Nb₂O₅ glass, reaction Nb-O + H2 → Nb-H + H-O of one molecule with one Nb-O bond, for one 3.99 Å Nb–O bond chosen for its low-energy transition state, attacked Nb coordinated by 6 O, leaving O by 2 Nb, Nb–O–Nb angles 55° and 167° to that bond by transition-state theory on r2SCAN+rVV10 (remark: not checked against measurements; a learned potential made the glass; other bonds change too; the search is unsure in glasses with a metal; reducing the cations instead may be far more favourable; the attacked bond doesn't fully break; counted from a lower form of the glass; no tunnelling or back reaction) => log10 of the reaction rate per bond in s⁻¹ at 400 °C, in equilibrium with the gas at 1 bar 1.6, log10 of the reaction rate per bond in s⁻¹ at 900 °C, in equilibrium with the gas at 1 bar 3.8
La₂Si₂O₇ glass, reaction Si-O + HF → Si-F + H-O of one molecule with one Si-O bond, for one 1.61 Å bond taken as typical, with O (coordinated to 1 Si and 3 La, at 94°, 96° and 145° to the bond) displaced from the attacked Si (4-fold coordinated by O) by transition-state theory on r2SCAN+rVV10 (remark: not checked against measurements; a learned potential made the glass; other bonds change too; the search is unsure in glasses with a metal; rough, as the saddle's unstable mode wasn't resolved; the attacked bond doesn't fully break; no tunnelling or back reaction) => log10 of the reaction rate per bond in s⁻¹ at 400 °C, in equilibrium with the gas at 1 bar 0.5, log10 of the reaction rate per bond in s⁻¹ at 900 °C, in equilibrium with the gas at 1 bar 2.5
amorphous GeO2, reaction Ge-O + NH3 → Ge-NH2 + H-O of one molecule with one Ge-O bond, at one 1.76 Å bond picked as typical, with the attacked Ge bonded to O at 1.74, O at 1.75, O at 1.76 and O at 1.77 Å, and the leaving O to 2 Ge at an angle of 126° to the bond by transition-state theory on r2SCAN+rVV10 (remark: not checked against measurements; a learned potential made the glass; other bonds change too; may be several orders of magnitude too high; the highest of 2 saddles; rough, as the saddle's unstable mode wasn't resolved; the attacked bond doesn't fully break; a higher saddle may lie on the way; no tunnelling or back reaction) => log10 of the reaction rate per bond in s⁻¹ at 25 °C, in equilibrium with the gas at 1 bar -17.1
LaAlO₃ glass, reaction Al-O + H2O → Al-OH + H-O of one molecule with one Al-O bond, one reaction site chosen for a low transition state: 1.71 Å bond, attacked Al 4-fold coordinated by O, leaving O linked to 1 Al and 2 La, making angles of 128° and 130° with the bond by transition-state theory on r2SCAN+rVV10 (remark: not checked against measurements; a learned potential made the glass; other bonds change too; the search is unsure in glasses with a metal; rough, as the saddle's unstable mode wasn't resolved; the attacked bond doesn't fully break; includes a lasting rearrangement of the glass; no tunnelling or back reaction) => log10 of the reaction rate per bond in s⁻¹ at 400 °C, in equilibrium with the gas at 1 bar 3.7, log10 of the reaction rate per bond in s⁻¹ at 900 °C, in equilibrium with the gas at 1 bar 4.0
CaMgSi₂O₆ glass, reaction Si-O + NH3 → Si-NH2 + H-O of one molecule with one Si-O bond, at one 1.6 Å bond picked as typical, with the attacked Si bonded to 4 O, and the leaving O to 1 Si, 1 Mg and 1 Ca at angles of 118° and 144° to the bond by transition-state theory on r2SCAN+rVV10 (remark: not checked against measurements; a learned potential made the glass; other bonds change too; the search is unsure in glasses with a metal; leaves out any barrier to the bond's final parting; no tunnelling or back reaction) => log10 of the reaction rate per bond in s⁻¹ at 400 °C, in equilibrium with the gas at 1 bar -10.7, log10 of the reaction rate per bond in s⁻¹ at 900 °C, in equilibrium with the gas at 1 bar -4.0